crystal  case  theory  remark  spin-up minus spin-down s-electron count in the atomic PAW sphere [electrons]  p-electron spin moment of the atom within its PAW sphere [electrons]  spin-up minus spin-down d occupation in the atom's PAW sphere [electrons]
InGaZnO₄ (amorphous, low density, 5.24 g/cm³)  Ga atom (neighbours O at 1.81, 1.82 and 1.85 Å; nearest metal Zn at 3.05 Å; 1.92 Å from the defect) at an O vacancy (charge +1; the missing O was bonded to 2 Ga and 2 Zn; nearest metals Ga at 1.7 Å, Ga at 1.9 Å, Zn at 2.5 Å, Zn at 3.3 Å and Zn at 3.7 Å)  r2SCAN  a learned potential made the glass; this form is never the stable one in HSE06  0.030  0.051  0.015